Calculated properties

Within r2SCAN ΔSCF on r2SCAN+rVV10 geometries, a surface Mo atom (bonded to H and 10 Mo, and to S of the adsorbate; 0.1 Å above the adsorbate-free surface's top heavy atom) beside reacted MeSH (split into CH3S (on Mo) and H (on Mo)) on clean Mo(110) (surface coverage 0.89 nm⁻²) (remark: its lab check passed, but had no case like this; other products may be lower) is found to have a binding energy of the Mo 3d5/2 photoemission line (zero at the Fermi level, calibrated using one measured line) of 227.82 eV, a Mo 3d5/2 binding energy shift relative to the substrate peak of -0.07 eV, an initial-state contribution to the Mo 3d5/2 core-level shift relative to the substrate peak of 0.00 eV and a final-state (screening) contribution to the Mo 3d5/2 binding energy shift from the substrate line of -0.07 eV.